Simulation summary

When tetragonal ordered GaSb0.75As0.25 (I-42m) is calculated with r2SCAN+rVV10 (remark: without LO-TO splitting), the ω_max(Γ) is 247 cm-1.
We ran r2SCAN+rVV10 on monoclinic Cu2CdGeTeSe3 (Cm) (remark: without LO-TO splitting) and found that its ω_max(Γ) is 259 cm-1.
When rhombohedral KSmTe2 (R-3m) is calculated with r2SCAN+rVV10 (remark: without LO-TO splitting), the ω_max(Γ) is 151 cm-1.
We ran r2SCAN+rVV10 on monoclinic Ge2SiAs3 (C2/m) (remark: without LO-TO splitting) and found that its ω_max(Γ) is 427 cm-1.